Calculated properties

## Ga2LiPt (#225)
r²SCAN + SOC + Boltzmann transport results
remark: the same calculation in r2SCAN missed its lab check
resistivity due to electron-phonon scattering at 295 K: 12.3 μΩ-cm
resistivity due to electron-phonon scattering at 373 K: 15.7 μΩ-cm
resistivity due to electron-phonon scattering at 673 K: 28.8 μΩ-cm